DFT results

We ran transition-state theory on rev-vdW-DF2//r²SCAN+rVV10 on the reaction [C4H7O2]* + Mo(CO)6 → [C4H7O2]Mo(CO)5* + CO at a full inhibitor layer of butanoic acid (bound by nPrCOOH + NH2* → C4H7O2* + NH3; 4.3 per nm²), less one molecule per cell, on NH2/NH-terminated amorphous Si3N4 (4.3 NH2/nm², 4.3 NH/nm²) (1.16 nm² supercell, gas pressure 10 Pa) (remark: not checked against measurements; its edge-sharing tetrahedra may be unusually reactive; one patch of a glass that a learned potential made; the slab has a lower form; with estimated vibrations) and found that its Arrhenius activation energy of the reaction from the adsorbed state (250 °C) is 1.41 eV, its log10 of the rate constant of the reaction from the adsorbed state in s⁻¹ (250 °C) is -1.3, its log10 of the reverse rate constant in s⁻¹ (250 °C) is 9.2 and its log10 of the reaction probability per collision (250 °C) is -13.6.